First-principles data

When a (010) slab of MnFe2Co8Ni (Cmm2) (15.7 Å thick film) is calculated with HSE12 (remark: doubtful: it includes the strain energy of another functional's geometry), the surface energy is 1.21 J/m2.
We ran optPBE-vdW on S substituting for Se (6-fold site) in Sc6ZrSe8 (I4/mmm) (1 in 16) and found that its substitution energy is -0.90 eV.
When CuAgIn4As2Te4 (C222) is calculated with r²SCAN, the shear modulus (Hill average) is 20.23 GPa, the Young's modulus (Hill average) is 53.33 GPa, the energy of mixing from CuIn2AsTe2 and AgIn2AsTe2 in the I-4m2 structure is 1.373 meV/atom, the Poisson's ratio (Hill average) is 0.318, the longitudinal speed of sound in a polycrystal is 3.619 km/s and the transverse speed of sound in a polycrystal is 1.869 km/s.
When SrPb3Cu2O6 (C2) is calculated with HSE (remark: doubtful: the cells may be in different spin or electronic states, so their differences needn't come from the stated change), the calculated band gap is 1.64 eV.
We ran TASK on a (100) slab of KSnH (Ama2) (14.0 Å thick film) and found that its ionization potential is 2.56 eV.
We ran r²SCAN on W substituting for In in antiperovskite Sc3InN (Pm-3m) (1 in 8) and found that its substitution energy is 3.00 eV.
We ran r²SCAN+rVV10 on a (010) slab of WMo2Ge6 (Fmmm) (8.2 Å thick film) and found that its calculated band gap is 0.00 eV.
We ran PET-OMat-S (machine-learned potential) on Er substituting for Y in YRhH6 (R-3m) (1 in 4) and found that its substitution energy is 0.17 eV.
We ran HSE on the point defect Cs_Sr[0] in Cs2SrMgBi2 (P-4m2) (24-atom supercell, referenced to the pure elements) (remark: doubtful: it includes the strain energy of another functional's geometry) and found that its formation energy is 3.04 eV.
When a (001)-cut slab of Ca3InGa (thickness ≈ 8 Å, indexed as {110} in the underlying tetragonal cell, Ba substituted for the outermost Ca) is calculated with MS-B86bl, the calculated band gap is 0.00 eV.
When a (110) slab of NaBa2O6I (Fm-3m) (5.9 Å thick film) is calculated with HSE, the calculated smallest direct gap is 3.954 eV.
When a (10-10) film of Zr3Ir2PdAl3 (about 12 Å thick (on the ordered crystal's own axes), with Ti for the outermost Zr) is calculated with HSE, the calculated band gap is 0.00 eV.
We ran SevenNet-l3i5 (machine-learned potential) on Na2LiCoH6 (Fm-3m) and found that its longitudinal speed of sound in a polycrystal is 6.925 km/s, its transverse speed of sound in a polycrystal is 3.995 km/s and its elastic Debye temperature is 640.7 K.
We ran HSE on the point defect Fe_Ga in SC16 GaAs (sublattice concentration 1/16) and found that its calculated gap between filled and empty levels is 0.149 eV, its net spin moment of the cell is 5 μB and its largest spin moment on one atom is 3.676 μB.
When the point defect Mg_In in InGaSe3 (P2_1/m) (sublattice concentration 1/8) is calculated with HSE06+D3(BJ) (remark: doubtful: it includes the strain energy of another functional's geometry), the substitution energy is -0.34 eV.
When a (001) slab of InP (P4_2/mnm) (6.2 Å thick film) is calculated with vdW-DF3-opt2, the electron affinity is 4.94 eV. Experimentally, InP (F-43m) has an electron affinity of 4.4 eV (300 K).
We ran HSE on the point defect v_O[0] (site 3 of 3) in Cs3MnO3 (P1) (28-atom host supercell) and found that its mean outward shift of the defect site's first shell of neighbours is 0.180 Å and its largest shift of a host atom is 0.257 Å.
When Ti4RhAl3 (P1) is calculated with GGA-PBEsol, the volume is 15.6 Å³/atom.
When Rb2N3I (P4/mbm) is calculated with HSE, the calculated band gap is 5.11 eV.
We ran r²SCAN+rVV10 on the point defect v_Al[0] (site 1 of 3) in CoPtNi3Al3 (P4mm) (32-atom host supercell) and found that its density of states within about 0.4 eV of the Fermi level is 0.659 states/eV per atom.
We ran GGA-PBEsol on the point defect Cu_Ni in CaYNi2As2 (P6_3/mmc) (sublattice concentration 1/12) and found that its substitution energy is 0.23 eV.
When Li2BaCd2Ge2 (R-3m) is calculated with GGA-PBEsol, the volume is 22.1 Å³/atom.
When a two-dimensional crystal of Nb2CSTe (P3m1) (1L) is calculated with SevenNet-l3i5+D3(BJ) (machine-learned potential), the cleavage energy is 0.65 J/m2.
When Y3NiIn3Si2 (P31m) is calculated with GGA-PBEsol, the density of states within about 0.4 eV of the Fermi level is 0.471 states/eV per atom.